First-principles data

HSE06 gives Ni2 Ta1 V5 (P-4m2, No. 115) a density of states within about 0.4 eV of the Fermi energy of 0.841 states/eV per atom.
PET-OMat-S (machine-learned potential) predicts that Ag1 Co1 Cu4(1 1 0) surface (P4mm, No. 99) (5.5 Å film) has a specific surface energy of 1.44 J m⁻².
AM05 gives Ga_B (4-fold site) in alpha-KB3H8 (1 in 12) (remark: doubtful: it includes the strain energy of another functional's geometry) an energy of substitution of 0.95 eV.
PBEsol predicts that V_Mo^{0} in Ba1 Mo6 Te8 (R-3, No. 148) (30-atom cell, from the pure elements) has a ΔEf of 2.02 eV.
r2SCAN gives Ag9Ga2Sn16 (Cm) (far pair) (remark: doubtful) a pair interaction energy E_int (negative values indicate attraction) of -0.010 eV.
r²SCAN+rVV10 predicts that Cl_Te (next to 3 W) in Mo1 Se5 Te3 W3 (P1, No. 1) (1 in 12) has a lattice parameter a of 3.375 angstrom, a b lattice parameter of 5.838 angstrom, a lattice parameter c of 14.06 angstrom, a mean dopant–neighbour distance over the 3 closest atoms of 2.497 angstrom and a relative change in mean atomic volume of -1.052 %.
N12 gives Ba2MnCrP4O14 (P1) (remark: doubtful: it includes the strain energy of another functional's geometry) an E_f of -2.40 eV/atom.
r2SCAN gives F6 Li1 Rb1 Ru1(11-20) surface (P312, No. 149) (10.6 Å film) a VBM depth below vacuum of 6.14 eV.
HSE06@PBE predicts that Mg1 O2 Zn1(0 1 0) surface (Pmc21, No. 26) (11.2 Å film) has a VBM depth below vacuum of 6.56 eV.
HSE06 gives Bi2 In3 Sr2(1 1 0) surface (C2/m, No. 12) (14.2 Å film) a calculated band gap Eg of 0.00 eV.
HSE06 gives Ru5 Si4 Ta1(1 1 0) surface (P4/mmm, No. 123) (6.2 Å film) a density of states within about 0.2 eV of the Fermi energy of 0.317 states/eV per atom.
PBEsol+DMFT predicts that Fe_Si in Cu1 O3 Si1 (Pmma, No. 51) (1 in 6) (remark: not the ground state) has a highest long-lived on-site d-electron moment in the paramagnetic (PM) phase of 4.302 μB and a max. instantaneous d moment of 4.392 μB.
HSE06 gives a neutral Cu vacancy in CuNiIrS4 (Imma) (28-atom cell, from the pure elements) (remark: doubtful: it includes the strain energy of another functional's geometry) a ΔEf of 1.46 eV.
r²SCAN+SOC gives Ga_Zn in Hf1 Zn4 Zr1 (F-43m, No. 216) (1 in 16) a density of states within about 0.4 eV of the Fermi energy of 0.885 states/eV per atom.
r2SCAN predicts that Hf1 Mg1 Sn2(11-20) surface (R-3m, No. 166) (8.3 Å film) has a specific surface energy of 0.87 J m⁻².
SCAN predicts that Na substituting for Mg (site 2 of 2) in MgBiO3 (R3) (1 in 8) (remark: doubtful: it includes the strain energy of another functional's geometry) has an energy of substitution of 3.49 eV.
r2SCAN predicts that WRh3 (I4/mmm) has a lattice parameter a of 3.835 angstrom, a lattice parameter c of 15.33 angstrom, a calculated density of 14.51 g cm⁻³, a mean nearest-neighbour distance of 2.671 angstrom and a shortest interatomic contact of 2.670 angstrom.
OFR2 predicts that Pb_Mo (next to 4 Nb and 4 Ta) in Mo4 Nb3 Ta1 (Pmmm, No. 47) (1 in 16) (remark: doubtful: it includes the strain energy of another functional's geometry) has an energy of substitution of 1.70 eV.
PBEsol predicts that the (010) surface of FrPbBi (Imm2) (10.8 Å film) has an EA of 3.28 eV.
vdW-DF3-opt2 predicts that Cu2 Hf1(11-20) surface (P6/mmm, No. 191) (10.6 Å film) (remark: doubtful: it includes the strain energy of another functional's geometry) has a specific surface energy of 2.24 J m⁻².
LDA gives antiperovskite Ba3SnO (Pm-3m, No. 221) a G_Hill of 28.64 GPa, an E_Hill of 70.99 GPa, a C11 of 84.83 GPa, a C12 of 25.60 GPa, a C44 of 28.01 GPa and a Poisson's ratio (Hill) of 0.239.
SevenNet-l3i5 (machine-learned potential) gives Ca5RhPd4 (P4/mmm) an E_f of -0.62 eV/atom.
PBEsol predicts that Fe4 Mn3(11-20) surface (R3m, No. 160) (4.9 Å film) (remark: not the ground state; doubtful) has a density of states within about 0.2 eV of the Fermi energy of 1.286 states/eV per atom, a spin polarisation of the electronic states near the Fermi level of -5.19 % and a largest on-site spin moment of 2.833 μB.
LDA gives Pd_Ga in β-GaTe (1 in 16) a density of states within about 0.4 eV of the Fermi energy of 0.170 states/eV per atom.
HSE06 gives N2 Ta1 W1(11-20) surface (P3m1, No. 156) (6.0 Å film) a vacuum work function of 3.91 eV.
PBEsol predicts that the (001) surface of VCoAs (Pnma) (6.8 Å film) has a density of states within about 0.2 eV of the Fermi energy of 0.948 states/eV per atom, a spin polarisation of the electronic states near the Fermi level of -8.62 % and a largest on-site spin moment of 1.229 μB.
BEEF-vdW predicts that Rh_i^{0} in Al12 Rh1 Ru1 (Amm2, No. 38) (28-atom cell, from the pure elements) (remark: doubtful: it includes the strain energy of another functional's geometry) has a ΔEf of -0.77 eV.
HSE06 predicts that Ge1 Sb2 Te4 (R3m, No. 160) has a calculated largest gap near EF of 0.428 eV and a calculated E_gap (HOMO-LUMO) of 0.428 eV.
HSE06 gives Pb_In in In1 Pd2 S3 (P-3m1, No. 164) (1 in 6) (remark: doubtful: the cells may differ in a second way, such as a distortion that only some of them made, so their differences needn't come from the stated change) an energy of substitution of -0.01 eV.
MACE-MPA-0 (machine-learned potential) predicts that the (10-10) surface of Ta2Fe3Co (P63/mmc) (4.1 Å film) has a specific surface energy of 2.59 J m⁻².
PBEsol gives Au1 Rb1 Te3 U1(1 1 0) surface (Cmcm, No. 63) (8.3 Å film) a mean nearest-neighbour distance of 2.882 angstrom, a slab thickness between the outermost nuclei of 7.207 angstrom and a shortest interatomic contact of 2.629 angstrom.
HSEsol gives the (110) surface of V3Mo (Cmcm) (9.8 Å film) a calculated band gap Eg of 0.00 eV.